Calculated properties

formula & symmetry & case & functional & remark & maximum local spin moment [Bohr magnetons] \\
\hline
MnZnPCl & R3m & sheet, 2 layers & PBE+D3(BJ) & not the ground state & 4.136 \\